{"compound": "Er contact to GaP(110)", "method": "r²SCAN", "interfacial energy [J/m^2]": -2.22}
{"compound": "HfPt₃ contact to AlGaAs₂(001)", "method": "r²SCAN", "interfacial energy [J/m^2]": 0.91}
{"compound": "CoSi contact to Si(001), with Se segregated at the interface", "method": "r²SCAN", "interfacial energy [J/m^2]": 1.47}
{"compound": "CaGe contact to AlGaN₂(0001)", "method": "r²SCAN", "interfacial energy [J/m^2]": 1.21}
{"compound": "ZrC contact to O-terminated diamond(001)", "method": "r²SCAN", "interfacial energy [J/m^2]": -4.12}
{"compound": "AuCu3 on c-BN(001)", "method": "r²SCAN", "interfacial energy [J/m^2]": 5.04}
{"compound": "YB₂ contact to AlN(101̄0)", "method": "r²SCAN", "interfacial energy [J/m^2]": 2.04}
{"compound": "V3Si on AlGaSb2(001)", "method": "r²SCAN", "interfacial energy [J/m^2]": 1.39}
{"compound": "V contact to c-BN(110)", "method": "r²SCAN", "interfacial energy [J/m^2]": 2.31}
{"compound": "CaAl₂ contact to AlGaN₂(0001)", "method": "r²SCAN", "interfacial energy [J/m^2]": 0.19}
{"compound": "LaCu₂ contact to GaP(001)", "method": "r²SCAN", "interfacial energy [J/m^2]": -1.22}
{"compound": "RuO2 on GaAs(001)", "method": "r²SCAN", "interfacial energy [J/m^2]": -1.68}
{"compound": "ScNi₂ contact to BAs(001)", "method": "r²SCAN", "interfacial energy [J/m^2]": 0.45}
{"compound": "Nb contact to β-Ga₂O₃(100)", "method": "r²SCAN", "interfacial energy [J/m^2]": -2.21}
{"compound": "C₄₉-TiSi₂ contact to Si(110), with F segregated at the interface", "method": "r²SCAN", "interfacial energy [J/m^2]": -0.01}
{"compound": "V₃Sb contact to InAlP₂(001)", "method": "r²SCAN", "interfacial energy [J/m^2]": 0.25}
{"compound": "Cr₃Ga contact to Si(111)", "method": "r²SCAN", "interfacial energy [J/m^2]": 0.67}
{"compound": "Ni₂Si contact to Ga₂AsSb(110)", "method": "r²SCAN", "interfacial energy [J/m^2]": 1.18}
{"compound": "ZrRu2 on CdS(0001)", "method": "r²SCAN", "interfacial energy [J/m^2]": -0.38}
{"compound": "OsO₂ contact to β-Ga₂O₃(2̄01)", "method": "r²SCAN", "interfacial energy [J/m^2]": 1.15}
{"compound": "Ti₃Sb contact to AlN(0001)", "method": "r²SCAN", "interfacial energy [J/m^2]": 1.73}
{"compound": "Rh contact to N-terminated diamond(001)", "method": "r²SCAN", "interfacial energy [J/m^2]": 3.90}
{"compound": "HfSi₂ contact to SiGe(110)", "method": "r²SCAN", "interfacial energy [J/m^2]": 1.32}
{"compound": "ScPd₃ contact to InP(001)", "method": "r²SCAN", "interfacial energy [J/m^2]": 0.27}